First-principles data

[HISS] beta-trisilicon tetranitride, N antisite on the Si site (N_Si), net magnetization 1 μB (q = -2), 0 μB (q = -3) (remark: such values missed their lab check): 0 K emission peak width (FWHM) for capture of a VBM hole by the -3 charge state = 0.67 eV
[HISS] m-hafnium(IV) oxide, C interstitial (C_i), total magnetic moment 1 μB for q = -1 and 0 μB for q = -2, metastable configuration at q = -1 (remark: one charge is never the lowest (negative U); the host also self-traps holes; such values missed their lab check): 0 K emission peak width (FWHM) for capture of a VBM hole by the -2 charge state = 0.54 eV
[HISS] 4H-carborundum in P63mc, B atom occupying a C lattice site (B_C), at the k site of C, total magnetic moment 1 μ_B for q = 0 and 0 μ_B for q = -1 (remark: such values missed their lab check): luminescence band width at 0 K for capture of an electron by the defect with charge 0 = 0.49 eV